According to r2SCAN+SOC, a Hg-on-Ga substitution in tetragonal LaAuGa₂Al₄ (P4/mmm, tetragonal) (1 out of 8) has a substitution energy of -0.01 eV. According to r²SCAN, monoclinic NbMo₂Al₁₂ (Cm, monoclinic) has a volume of 16.0 Å³ per atom. At the PET-OMAD-S+D3(BJ) (machine-learned potential) level, a neutral vacancy on the Zn sublattice (site 2 of 7) in trigonal ordered Hg₀.₁₂₅Zn₀.₈₇₅S (P3m1, trigonal) (48-atom supercell, referenced to the pure elements) shows a defect formation energy of 3.61 eV. At the r²SCAN level, the (001) surface of TaNb5Mo6 (Immm) (13.5 Å film) shows a surface energy of 2.75 J/m².